First-principles data

PbSbO2I(010) [P2_1/m, monoclinic], 10.6 Å thick layer
functional: HSE06 hybrid DFT
ionization potential (IP): 5.92 eV

CaLa2Si2 [P4/mbm, tetragonal]
functional: r²SCAN+SOC
electronic density of states near the Fermi level (within about 0.4 eV): 0.444 states/eV per atom

SrMgCu2 [P6_3/mmc, hexagonal], neutral Cu-site vacancy, 32-atom supercell
functional: SG4
electronic density of states near the Fermi level (within about 0.4 eV): 0.496 states/eV per atom

B20 NiSi, substitutional Co impurity at the Si site, on 1 of 16 sublattice sites
functional: r²SCAN+rVV10
substitution energy E_sub: -1.05 eV

Mo3N2 [R-3m, rhombohedral]
functional: r2SCAN meta-GGA
unit-cell parameter a: 2.851 angstrom
lattice parameter c: 23.88 angstrom
ρ_calc: 9.361 g/cm3
average distance from each atom to its closest neighbor: 2.146 angstrom
minimum atomic pair distance r_min: 2.134 angstrom

Pd2Ag7 [P-62m, hexagonal], substitutional Cd impurity at the Ag site (13-fold site), on 1 of 21 sublattice sites
functional: HSE06 hybrid DFT
remark: doubtful
substitution energy E_sub: -0.57 eV

WNi9Sn2 [P4/mmm], Cd substituting for Sn, 1 in 8
functional: DFT-LDA
electronic density of states near the Fermi level (within about 0.4 eV): 0.743 states/eV per atom

ordered InTe0.5Se0.5 [P-3m1, trigonal]
functional: HSE06+D3(BJ)
calculated band gap: 0.92 eV